Q: What does RPBE give for a (10-11) slab of BaCd2P2 in No. 164 (6.9 Å thin film)?
A: The E_vac − E_CBM is 2.3 eV.